First-principles data

| Crystal | Method | Remark | Result |
|---|---|---|---|
| a-Ge₀.₄Se₀.₃₃Si₀.₂₇ | r2SCAN with HSE06's shift | a learned potential made the glass | refractive index n at λ = 1550 nm 3.589 |
| a-GaZnInOx (Ga:Zn:In = 39:39:22) | r2SCAN+rVV10 | a learned potential made the glass; this method failed its lab check; its conductivities tend to be low | Allen-Feldman thermal conductivity at 100 K 0.458 W/(m·K); Allen-Feldman thermal conductivity at 150 K 0.588 W/(m·K); Allen-Feldman thermal conductivity at 200 K 0.674 W/(m·K); Allen-Feldman thermal conductivity at 250 K 0.733 W/(m·K); Allen-Feldman thermal conductivity at 400 K 0.823 W/(m·K); Allen-Feldman thermal conductivity at 500 K 0.850 W/(m·K) |
| a-Si₀.₈₄Al₀.₁₆Ox | r2SCAN with HSE06's shift | a learned potential made the glass | calculated Eg (Tauc) 7.084 eV; refractive index n at λ = 633 nm 1.489 |
| amorphous Zr₀.₆₆Si₀.₃₄ alloy | DFT (r2SCAN) | a learned potential made the glass; this method failed its lab check | total thermal conductivity at 100 K 1.61 W/(m·K); total thermal conductivity at 150 K 2.28 W/(m·K); total thermal conductivity at 200 K 2.92 W/(m·K); total thermal conductivity at 250 K 3.55 W/(m·K); total thermal conductivity at 400 K 5.43 W/(m·K); total thermal conductivity at 500 K 6.70 W/(m·K) |